Calculations on the reaction [C6H6N]* + W(CO)6 → [C6H6N]W(CO)5* + CO at a full inhibitor layer of aniline (bound by aniline → C6H6N* + ½ H2; 4.5 per nm²) on clean (100)-oriented TiN surface (1.78 nm² surface unit cell, gas-phase pressure of 10 Pa) with transition-state theory on rev-vdW-DF2//r2SCAN+rVV10 (remark: not checked against measurements; from a constrained structure, not a true saddle; its electronic state is in doubt; the final products' energy is unknown; with estimated vibrations) yield a log10 of the site-normalised net rate (s⁻¹) at 150 °C, parallel reactions not considered of -67.0, a log10 of the site-normalised net rate (s⁻¹) at 250 °C, parallel reactions not considered of -54.6 and a log10 of the site-normalised net rate (s⁻¹) at 350 °C, parallel reactions not considered of -46.1.

With transition-state theory on rev-vdW-DF2//r2SCAN+rVV10, we obtain for tetrakis(dimethylamido)hafnium adsorbed on amorphous HfO2 with 6.7 F per nm² (1.19 nm² cell, gas at 10 Pa) (remark: not checked against measurements; one patch of a glass that a learned potential made; the slab has a lower form) a base-10 logarithm of the equilibrium fractional coverage of the intact adsorbate at 250 °C, without reactions of 0.0.